Compound, Symmetry, Theory, Result
spinel Dy2MgS4, -, "a photodiode's simulation (drift-diffusion, with HSE06's gap and AMSET on r2SCAN's bands)", photodiode 3 dB bandwidth 2.12 GHz; bandwidth-efficiency product 1.94 GHz; photocurrent density at saturation 384.1 A/cm²; photodiode quantum efficiency (QE) at 355 nm 92 %
La2Hg3, Cmcm, DFT-r2SCAN, compression modulus 53 GPa